| formula | case | method | remark | result |
|---|---|---|---|---|
| amorphous HfO2 with 6.7 OH per nm² | reaction [C4H9S]* + Hf(MeCp)2Me(OMe) → Me* + [C4H9S]Hf(MeCp)2(OMe) (Hf(MeCp)2Me(OMe) = methoxo(methyl)bis(methylcyclopentadienyl)hafnium) at a full inhibitor layer of butanethiol (bound by BuSH + OH* → C4H9S* + H2O; 3.3 per nm²), less one molecule per cell,, 1.19 nm² cell | rev-vdW-DF2//r2SCAN+rVV10 | not checked against measurements; one patch of a glass that a learned potential made | transition-state energy (relative to the separated reactants) 0.68 eV; activation barrier (from the adsorbed state) 1.51 eV; reaction energy (from the separated reactants to the adsorbed products) 0.64 eV; reaction energy (from the separated reactants to the separated products) 1.42 eV |
| imidazole adsorbed on α-cristobalite SiO2(101) with 4.9 single silanols per nm² | coverage 0.61 per nm², intact | r2SCAN+rVV10 | this method missed its lab check | adsorption energy (negative if bound) -1.08 eV |